Calculated properties

When the reaction Ru(cymene)(chd·H)* + H2 → RuH(cymene)* + chd·H2 on Si(100)-(2×1), with one H on each dimer atom, carrying the product of Si-H* + Ru(cymene)(chd) → Si-Ru(cymene)(chd·H)* (A = 1.18 nm² per cell) is calculated with optB88-vdW//r2SCAN+rVV10 (remark: not checked against measurements; a lower path may exist; the precursor's own reaction is doubtful; the saddle may be that of another motion), the activation barrier from the adsorbed state is 0.94 eV and the E_TS relative to the separated reactants is 0.83 eV.